crystal  symmetry  case  method  result
GaO  Immm  -  r2SCAN+D3(BJ)-ATM  calculated bandgap 2.48 eV
FeAsO4  I4_1md, #109  -  MS-B86bl  total magnetic moment per atom 0.50 Bohr magnetons per atom
TlInZnSiTe4  I222, #23  +1.5% [100] uniaxial strain  HSE06  cell volume per atom 31.2 Å3/atom
NbMo2C  Cmcm  -  r2SCAN  mass density 9.276 g/cm3; mean nearest-neighbour distance 2.295 Å; unit cell dimension a 3.128 Å; lattice parameter b 9.281 Å; cell length c 7.322 Å; ⟨d_NN⟩ (Mo site, 5-fold coordination) 2.435 Å